[r2SCAN+rVV10] Ge₂Te₃ (space group No. 15): theoretical bandgap = 0.84 eV
[r2SCAN+rVV10] Zr₄PbS₈ (space group No. 166): ΔEf = -1.63 eV per atom
[r2SCAN+rVV10] Pr₂C₂S (space group No. 12): atomic volume = 19.5 Å³ per atom
[DFT-HSE06] ZrNF (space group P21/m): theoretical bandgap = 3.01 eV
[DFT-r2SCAN] AlNi₄Sc₃ (space group No. 166): atomic volume = 14.6 Å³ per atom
[DFT-r2SCAN] Zn₂Au₃La (space group No. 191): density ρ = 12.01 g/cm3, energy above the convex hull of competing phases = 102 meV per atom, cohesion energy = 3.37 eV per atom, density of states at the Fermi energy = 0.46 per eV per atom
[the study of adsorption in HSE06+D4 (starting from r2SCAN's structures)] CuY₄Te₃ (space group No. 65), (201) surface: adsorption energy E_ads of CO calculated using HSE06 with the D4 dispersion correction = -2.07 eV
[r2SCAN+U] Mn₅Mg₄Te₃O₁₈ (space group No. 2): density ρ = 4.94 g/cm3, energy above the convex hull of competing phases = 14 meV per atom
[r2SCAN+rVV10] BeMgSi₂As₄ (space group No. 82): theoretical bandgap = 1.42 eV
[r2SCAN+rVV10] GaLaSe₂ (space group No. 166): G = 21 GPa, Young's modulus = 54 GPa
[DFT-r2SCAN] 6H-IrSrO₃ (space group No. 15): particle elongation (Gibbs–Wulff construction) = 1.26, flatness of the equilibrium crystal habit = 1.053, Wulff area fraction of the main facet family = 18 %, area-weighted mean surface energy from the Wulff construction = 1.14 J m-2, 5 nm particle formation energy = -1.695 eV per atom, ECS sphericity = 0.95
[DFT-r2SCAN] VInO₂ (space group No. 12): G = 53 GPa, Young's modulus = 139 GPa
[DFT-r2SCAN] B2 CoSi: mean energy for a set of vacant lattice sites = -0.61 eV
[DFT-r2SCAN] CdRh₂Si (space group No. 123), (102) surface: E_vac − EF = 4.82 eV
[DFT-r2SCAN] Tl₅Ho₄ (space group No. 193): G = 25 GPa, Young's modulus = 66 GPa
[r2SCAN+rVV10] Sc3Te2S2 (space group R-3m): magnetization M = 0.00 μB per atom
[r2SCAN with spin-orbit coupling] HgCdTe2 (space group P-4m2): r2SCAN spin splitting at the valence band maximum = 3 meV, CB-edge spin splitting Δc from r2SCAN = 0.000 meV, CBM k-linear spin-splitting strength (r2SCAN+SOC) = 0.82 eV Å, relative weight of the Rashba component in the r2SCAN conduction-band-edge spin texture = 0.00 %, r²SCAN single-axis weight of the spin polarisation at the bottom of the conduction band = 50 %
[DFT-r2SCAN] DyS₂ (space group No. 129): density ρ = 6.38 g/cm3, energy above the convex hull of competing phases = 83 meV per atom, density of states at the Fermi energy = 0.13 per eV per atom; vs lab value: DyS2 (tetragonal): density = 6.48 g/cm³
[the study of a defect (r2SCAN+rVV10, against HSE06's band edges)] In₄Te₃ (space group No. 58), phosphorus interstitial (Pᵢ): ΔHf of the defect at EF = E_VBM + Eg/2 in its most favorable growth limit = 2.30 eV, energy to form the interstitial from its elemental reservoir at a mid-gap Fermi level = 1.60 eV
[a hydrogen-like model (on r2SCAN+rVV10's band mass)] ZnInGeAs3 (space group Cm), Os on In's site (remark: a hydrogen-like estimate): HSE06 donor charge transition level below the conduction band minimum = 0.00 eV, distance of the deepest charge transition level from the closer band edge, calculated with HSE06 = 0.00 eV
[r2SCAN+rVV10] Pt₁₇YO₃₆ (space group No. 164), (0001) surface: surface energy γ = 0.26 J m-2
[DFT-r2SCAN] TiAl₂₄B₇N₃₂ (space group No. 1): G = 122 GPa, Young's modulus = 305 GPa
[DFT-r2SCAN] Pt₄Rh₅ (space group No. 139), (100) surface: E_vac − EF = 4.83 eV
[DFT-PBEsol] Zr2VAl3 (space group R-3m): ΔEf = -0.41 eV per atom